Computed values

r2SCAN run on a-InGaZnO4 (low density, 5.53 g/cc), Ga atom (bonded to 4 O; 3.39 Å from the defect) at interstitial H (charge -1; as a hydroxyl; nearest metals Zn at 2.4 Å, Zn at 2.5 Å, Zn at 2.6 Å, In at 3.3 Å and Ga at 3.4 Å) (remark: not checked against measurements; a learned potential made the glass; it may ionize in a larger cell; metals trap two of the electrons, and in HSE06 such forms are almost never as stable as charge +1; includes a lasting rearrangement of the glass; without the cell's charged background, about 0.2 eV higher per unit of positive charge; with the core hole its sign may differ) finished: initial-state Ga 1s binding-energy shift (relative to its element's mean in the defect-free film) = 0.17 eV, initial-state Ga 1s binding-energy shift (relative to the same atom without the defect) = -0.08 eV
r2SCAN run on Cu [Fm-3m], Mo_Cu–F_Cu defect pair, 108-site supercell, 4.58 Å apart, on lattice sites 4.37 Å apart, sharing no host neighbours finished: change in the relaxation volume on pairing = -0.2 Å³, largest displacement of a host atom = 0.06 Å, Bader charge of Mo = 0.55 e, shortest Mo-Cu distance = 2.56 Å, displacement of Mo off the lattice site = 0.01 Å, Bader charge of F = -0.75 e
r2SCAN run on GaN (gallium nitride) [P63mc], WZ, [10-10] tension, other σij = 0 finished: transverse strain (perpendicular to the load and to [-12-10], at 15% tensile strain) = -2.9 %, transverse strain (perpendicular to the load and to [-12-10], at 17.5% tensile strain) = -3.2 %, transverse strain (perpendicular to the load and to [-12-10], at 20% tensile strain) = -3.3 %, transverse strain (perpendicular to the load and to [-12-10], at 22.5% tensile strain) = -1.0 %
ωB97X-D3(BJ) run on gaseous Zr(NMe2)3⁺, singlet, cation of: tris(dimethylamido)zirconium finished: zero-point energy = 6.752 eV
r²SCAN+rVV10 run on a-AlOF, ligand transfer F* + SiCl4 → Cl* + SiFCl3, which hands Cl to a top Al atom (originally bonded to 4 F and 2 O), surface unit cell of 1.39 nm² (remark: not checked against measurements; one site of one small amorphous model; the starting site has a lower form) finished: adsorption energy before reaction (negative if bound) = -0.52 eV, reaction energy (from the separated reactants to the separated products) = -0.21 eV, reaction energy (from the separated reactants to the adsorbed products, before desorption) = -0.93 eV, desorption energy of the gaseous product = 0.73 eV
rev-vdW-DF2//r²SCAN+rVV10 run on bare Pt(111), HfCl4 adsorbed on a full inhibitor layer of acetylacetone (enol) (bound by Hacac → C5H7O2* + ½ H2; 2.4 per nm²), 1.67 nm² cell (remark: not checked against measurements) finished: molecular adsorption energy (negative if bound) = -0.82 eV
transition-state theory on r²SCAN+rVV10 run on clean Mo(110), reaction HfCp(OMe)3 → C8H13HfO3* + H* (by C-H scission; HfCp(OMe)3 = (cyclopentadienyl)trimethoxohafnium), supercell area 1.12 nm², p_gas = 10 Pa (remark: this method missed its lab check on sticking probabilities) finished: Arrhenius activation energy of the reaction from the adsorbed state (250 °C) = 0.18 eV, log10 of the prefactor of the reaction from the adsorbed state in s⁻¹ (250 °C) = 12.4, log10 of the rate constant of the reaction from the adsorbed state in s⁻¹ (250 °C) = 10.7, log10 of the reverse rate constant in s⁻¹ (250 °C) = 4.9, log10 of the reaction probability per collision (250 °C) = 0.0
r²SCAN+rVV10//rev-vdW-DF2 run on the reaction 3 Rh(CH2CHCH2)(CO)2(g) + 4 SiH4(g) → Rh3Si4(s) + 3 CH3CHCH2(g) + 6 CO(g) + 13/2 H2(g) (remark: this method missed its lab check, putting depositions too far uphill) finished: electronic reaction energy = -3.80 eV, reaction free energy with each gas at 1 bar (200 °C) = -9.04 eV, reaction free energy with each gas at 1 bar (300 °C) = -10.08 eV, reaction free energy with each gas at 1 bar (400 °C) = -11.11 eV
HISS run on ferroelectric orthorhombic HfO2, Hf-site Ti, μ_tot(q = +2) = 2 μB, μ_tot(q = +1) = 1 μB (remark: the same atoms are lower as another defect; such values missed their lab check) finished: vertical emission energy if radiative (electron capture at charge +2) = 4.56 eV, vertical photoionization energy (hole release from charge +2) = 2.40 eV
PBEsol run on hcp Cd, r2SCAN-optimized geometry finished: mean Fermi velocity = 15.4 ×10⁵ m/s
PBEsol run on GaN in the flat-layer P6_3/mmc-type hexagonal structure (planarity imposed), 33.3% of cation sites occupied by Sc, epitaxially strained to the (0001) plane of the wurtzite phase at -1% biaxial strain, single Ga32Sc16N48 SQS (remark: the same calculation in HSE06 missed its lab check) finished: calculated band gap (counting any defect levels) = 2.16 eV
r²SCAN+rVV10 run on short-circuited NiSi2(001)/ZrO2(001)/NiSi2(001) capacitor with a ferroelectric Pca2_1 film and Si-terminated electrodes, 8 cation layers, fluorite (C1) NiSi2 pseudomorphic to the film, single ferroelectric domain, abrupt junctions, P relative to centrosymmetric cubic fluorite (remark: this method missed its lab check; the electrode is strained by up to 5.8%; an electrode reconstructed; includes any change in the interface's bonding) finished: change in the electron barrier on polarization switching (pointing away from the electrode minus toward it) = 0.18 eV, change in the electron barrier on polarization switching (pointing away from the electrode minus toward it, scaled to a thick film) = 0.18 eV, effective screening length = 0.015 Å
PBEsol run on wurtzite GaN with Be on 12.5% of the cation sites and Sn on 12.5% of the cation sites, stress-free, one quasi-random Ga36Be6Sn6N48 cell (remark: not checked against measurements) finished: lattice constant a = 3.182 Å, lattice constant c = 5.169 Å
r²SCAN with semicore states run on amorphous In-Ga-Zn-O (In:Ga:Zn = 4:2:3), O atom (bonded to 2 Ga and 2 Zn at 1.83 to 2.42 Å), undefected host, quenched structure no. 2 (remark: such values missed their lab check; a learned potential made the glass) finished: quadrupole coupling C_Q of ¹⁷O = 2.22 MHz
PW6B95-D3(BJ)//ωB97X-D3(BJ) run on exchange reaction RhCl(PF3)2(g) + SiH2Cl2(g) → RhH(PF3)2(g) + SiHCl3(g) (remark: not checked against measurements) finished: transition-state enthalpy at 298 K (relative to the separated reactants, singlet path, step 2 of 2) = -55.6 kJ/mol
ωB97X-D3(BJ) run on gaseous MoO2I, name: iododioxomolybdenum finished: Mo-O distance (center to ligand) = 1.670 Å, Mo-I distance = 2.580 Å, I-Mo-O angle = 118 degrees, O-Mo-O angle = 112 degrees